| compound | symmetry | case | observed | theory | remark | result |
|---|---|---|---|---|---|---|
| cubic La$_2$CrGa$_6$ | Fm$\bar{3}$m | - | - | DFT (PBEsol) | not the ground state | ΔE$_f$ -0.52 eV atom⁻¹ |
| trigonal ScInGaN$_3$ | P3m1 | neutral Ga monovacancy (site 1 of 2), 36-atom cell | - | r2SCAN-L | - | M$_{tot}$ per cell 3 μB; maximum local spin moment 0.541 μB |
| (001)-oriented tetragonal Ti$_8$Zn surface | I4/mmm | 7.8 Å film | - | DFT (PBEsol) | - | electron work function 3.84 eV |
| tetragonal Ru$_4$CoAl$_5$ | P4/mmm | - | - | DFT (PBEsol) | - | theoretical band gap 0.00 eV |
| (100)-oriented orthorhombic HgS surface | Pmn2$_1$ | 15.3 Å film | HgS (phase not stated): ionisation energy = 5.9 eV (photoelectric threshold) | hybrid DFT (HSE06) | - | ionization potential (IP) 6.03 eV |
| rhombohedral Ag$_6$InGa$_8$ | R$\bar{3}$ | neutral Ag monovacancy, 30-atom cell, from the pure elements | - | vdW-DF-cx | doubtful: it includes the strain energy of another functional's geometry | E$_{form}$ 0.51 eV |
| L12 Pt$_3$In | Pm$\bar{3}$m | substitutional Bi on the Pt site, 16.7% Bi | - | DFT (r2SCAN) | - | average of the 12 shortest interatomic distances from the doping site 2.960 Å; lattice volume change on a per-atom basis 10.41 % |
| monoclinic HfZrAs$_2$S$_2$ | C2 | - | - | DFT (r2SCAN) | - | density of states N(E) averaged over approximately E$_F$ ± 0.4 eV 0.162 states/eV per atom |
| cubic CrIr$_3$ | Pm$\bar{3}$m | substitutional Ti on the Cr site, 1 in 8 | - | hybrid DFT (HSE06) | - | density of states N(E) averaged over approximately E$_F$ ± 0.4 eV 0.524 states/eV per atom; degree of spin polarisation around E$_F$ 35.98 %; M$_{tot}$ per cell 10.43 μB; maximum local spin moment 2.952 μB |
| CeRu₄Sn₆(100) surface | I-42m, tetragonal | 10.3 Å film | - | DFT (r2SCAN) | - | ⟨d$_{NN}$⟩ 2.652 Å; film thickness (nucleus to nucleus) 9.288 Å; min. internuclear distance 2.573 Å |
| cubic Zn$_3$N$_2$ | Ia$\bar{3}$ | substitutional In on the Zn site, 1 in 24 | - | vdW-DF-cx | doubtful: it includes the strain energy of another functional's geometry | ΔE$_{sub}$ 1.20 eV |
| orthorhombic YSc$_2$InN$_4$ | Cmmm | substitutional Ge on the In site, 1 in 6 | - | r2SCAN+D3(BJ) | doubtful | ΔE$_{sub}$ 1.20 eV |
| (100)-oriented tetragonal Hf$_6$MoAl surface | I4/mmm | 6.8 Å film | - | DFT (PBEsol) | - | electron work function 4.19 eV |
| α-Ta$_2$C | - | substitutional Zr on the Ta site, 1 in 18 | - | DFT (PBEsol) | - | ΔE$_{sub}$ 0.23 eV |
| Si6CGe5 | C222 | neutral Si vacancy (next to 1 C), 24-atom cell, from the pure elements | - | DFT (LDA) | doubtful: it includes the strain energy of another functional's geometry | E$_{form}$ 2.09 eV |
| (100)-oriented tetragonal Sr$_2$Cu$_2$CoO$_2$S$_2$ surface | I4/mmm | 3.8 Å film | - | hybrid DFT (HSE06) | - | net magnetic moment μ 0.31 Bohr magnetons per atom |